DFT results

| Formula | System | Functional | Remark | Thermodynamic energy threshold E_thr at 0 K [eV] |
|---|---|---|---|---|
| gas-phase dissociative ionization e⁻ + TaCl4(NHMe) → TaCl4⁺ + NHMe + 2 e⁻ | - | r2SCAN-D4//ωB97X-D3(BJ) | not checked against measurements | 10.38 |
| FeI(CO) + I⁻ channel of DEA to gaseous FeI₂(CO) | - | r2SCAN-D4//ωB97X-D3(BJ) | not checked against measurements | -0.90 |
| dissociative electron ionisation of an isolated YBr₃ molecule into YBr₂⁺, atomic bromine and 2 outgoing electrons | - | CCSD(T)//ωB97X-D3(BJ) | not checked against measurements | 11.25 |
| electron ionization of gaseous LaCl₃(C₂H₄) with neutral loss of LaCl₃ to leave C₂H₄⁺ and 2 free electrons | - | B2GP-PLYP-D3(BJ)//ωB97X-D3(BJ) | not checked against measurements | 11.03 |
| gas-phase dissociative ionization e⁻ + SbCl2(NMe2) → SbCl(NMe2) + Cl⁺ + 2 e⁻ | - | ωB97M-V//ωB97X-D3(BJ) | not checked against measurements | 16.48 |
| the gas-phase dissociative ionization e⁻ + CuCp(C2Me2) → Cu(C2Me2)⁺ + Cp + 2 e⁻ | C2Me2: 2-butyne | PBE0-D3(BJ)//ωB97X-D3(BJ) | not checked against measurements | 9.16 |
| GeBr₂ + F⁻ channel of DEA to gaseous GeFBr₂ | - | PBE0-D3(BJ)//ωB97X-D3(BJ) | not checked against measurements | 0.01 |
| electron-impact fragmentation of ZnClBr gas into the cation ZnBr⁺ and the atomic anion Cl⁻ | - | B2GP-PLYP-D3(BJ)//ωB97X-D3(BJ) | not checked against measurements | 9.44 |
| dissociative electron ionisation of an isolated SiO(OH) molecule into Si(OH)⁺, atomic oxygen and 2 outgoing electrons | - | ωB97M-V//ωB97X-D3(BJ) | not checked against measurements | 12.06 |
| WCl₂ + O⁻ channel of DEA to gaseous WOCl₂ | - | ωB97M-V//ωB97X-D3(BJ) | not checked against measurements; a ground state's spin is unsure | 6.11 |
| gas-phase dissociative electron attachment e⁻ + BaMe2 → BaMe + CH3⁻ | - | B2GP-PLYP-D3(BJ)//ωB97X-D3(BJ) | not checked against measurements | 1.96 |
| gas-phase ion-pair formation e⁻ + CH2NH2 → CH2=NH⁺ + H⁻ + e⁻ | parent molecule: aminomethyl radical | r2SCAN-D4//ωB97X-D3(BJ) | not checked against measurements | 10.73 |
| gas-phase dissociative attachment (e + Y(NH₂)₃ → NH₂⁻ + Y(NH₂)₂) | - | PBE0-D3(BJ)//ωB97X-D3(BJ) | not checked against measurements | 3.48 |
| the gas-phase dissociative electron attachment e⁻ + ZnEt(vinyl) → Zn(vinyl) + C2H5⁻ | - | B2GP-PLYP-D3(BJ)//ωB97X-D3(BJ) | not checked against measurements | 3.19 |
| the gas-phase dissociative electron attachment e⁻ + BMe3(NH3) → BMe2(NH3) + CH3⁻ | - | ωB97M-V//ωB97X-D3(BJ) | not checked against measurements | 4.15 |
| dissociative electron ionisation of an isolated ZrH₄ molecule into ZrH₃⁺, atomic hydrogen and 2 outgoing electrons | - | B2GP-PLYP-D3(BJ)//ωB97X-D3(BJ) | not checked against measurements | 10.43 |